{"compound": "TaMo", "space_group": "Cmmm", "system": "(100) surface, 6.5 Å film", "method": "r²SCAN", "work function [eV]": 3.84}
{"compound": "Sn6C5Ge", "space_group": "P3m1", "system": "Ga substituting for Sn (site 3 of 6), 16.7% Ga", "method": "rSCAN", "density of states within about 0.4 eV of the Fermi energy [states/eV per atom]": 0.090}